First-principles data

Task: estimate the r²SCAN result for an O atom (bonded to 1 In, 2 Ga and 1 Zn; 3.14 Å from the defect) at interstitial H (charge -1; as a hydroxyl; nearest metals Zn at 2.4 Å, Ga at 2.7 Å, In at 2.8 Å, In at 2.9 Å and Zn at 3.3 Å) in amorphous InGaZnO₄ (remark: such values missed their lab check; a learned potential made the glass; metals trap two of the electrons, and in HSE06 such forms are almost never as stable as charge +1; includes a lasting rearrangement of the glass).
Answer: ¹⁷O NMR quadrupolar coupling parameter C_Q -2.51 MHz and quadrupolar asymmetry parameter ηQ 0.64